Task: estimate the PBEsol+SOC result for TiNi₄Pt₅ [P4/mmm].
Answer: electronic density of states near the Fermi level (within about 0.2 eV) 1.423 states/eV per atom, maximum atom-resolved spin moment 0.583 μB and max. abs. orbital moment on a single atom 0.069 μB

Task: estimate the DFT (LDA) result for Mg₃Cd₂HgSe₆ [P3m1] (at 4 GPa).
Answer: me* 0.10 m0

Q: What does rev-vdW-DF2 give for CaSrPBr [R3m]?
A: The V/N is 28.9 Å³ per atom.

Task: estimate the vdW-DF3-opt2 result for ruthenium triiodide (RuI₃) [P6₃/mcm].
Answer: electronic density of states near the Fermi level (within about 0.2 eV) 0.981 states/eV per atom

Q: What does DFT-HSE06 give for Sr₂CoN₂O₈ [C2/m] (at 8 GPa)?
A: The maximum atom-resolved spin moment is 0.897 μB.

Task: estimate the DFT-r2SCAN result for beta-silver gallate.
Answer: median photon energy hν for optical transitions 6.702 eV

Task: estimate the DFT-r2SCAN result for MgHgSn₂P₄ [I-4].
Answer: Debye characteristic temperature from elastic data 287.1 K

Task: estimate the BEEF-vdW result for Mg₂ScSbO₆ [R3].
Answer: me* 0.52 m0

Q: What does AM05 give for HfWTi₃C₅ [R3m] (at 6 GPa)?
A: The electronic density of states near the Fermi level (within about 0.2 eV) is 0.253 states/eV per atom.

Task: estimate the SevenNet-0 (machine-learned potential) result for VCo₂Pt [P4/mmm].
Answer: Voigt–Reuss–Hill shear modulus 56.08 GPa, polycrystalline Young's modulus (Hill) 155.9 GPa, C11 292.9 GPa, C12 245.6 GPa, C13 195.7 GPa and C33 279.3 GPa

Q: What does AM05 give for Ni7Sb [P-6m2]?
A: The net spin moment is 0.23 μB per atom.

Q: What does BEEF-vdW give for Ir₂Pd₂CoNi₃Si₄ [Fmm2] (C2 order)?
A: The electronic density of states near the Fermi level (within about 0.4 eV) is 0.540 states/eV per atom.

Q: What does OFR2 give for selenium(VI) oxide (SeO₃) [Cmcm] (at 2 GPa) (remark: doubtful)?
A: The directional harmonic mean hole mass ⟨1/mh*⟩⁻¹ is 2.837 m0.

Task: estimate the DFT-HSE06 result for BaMg2Si2O7 [C2/c] (+1% uniaxial strain along [100]).
Answer: me* 0.42 m0

Q: What does r²SCAN+D3(BJ)+SOC give for NbSn₃SSe₇ [P3m1]?
A: The calculated band gap Eg is 0.00 eV.

Task: estimate the revTPSS result for Na₃Li₃Zn₂NiO₆ [P31m].
Answer: net spin moment 0.13 μB per atom

Q: What does MS0 give for Mg₅Ag₆Pb [Immm]?
A: The electronic density of states near the Fermi level (within about 0.4 eV) is 0.257 states/eV per atom.

Task: estimate the DFT-r2SCAN result for aluminum orthoarsenate (AlAsO₄) [C222₁] (-2% biaxial strain in the (001) plane).
Answer: me* 0.53 m0

Q: What does OFR2 give for HfNbSnS₆ [Cm]?
A: The calculated band gap Eg is 0.00 eV.

Task: estimate the HSE06+D3(BJ) result for InGa₂S₃ [C2/m].
Answer: calculated smallest valence-to-conduction band gap at the same k-point 2.131 eV

Q: What does DFT-PBEsol give for KPbTa₂O₆ [Fm-3m] (+2% uniaxial strain along [110], other dimensions held)?
A: The electronic density of states near the Fermi level (within about 0.2 eV) is 0.251 states/eV per atom, the strain energy is 4.689 meV/atom and the longitudinal stress in uniaxial tension (+) or compression (−) is 5.967 GPa.

Q: What does PET-OMAD-S (machine-learned potential) give for In₅GaAs₂Sb₄ [Pm] (-0.5% uniaxial strain along [010])?
A: The V/N is 25.0 Å³ per atom.

Task: estimate the CHGNet 0.3.0 (machine-learned potential) result for hafnium(II) oxide (HfO) [I4₁md].
Answer: V/N 12.4 Å³ per atom

Task: estimate the WC result for Mn₃HgS₄ [Pmm2] (remark: not the ground state).
Answer: net spin moment 1.87 μB per atom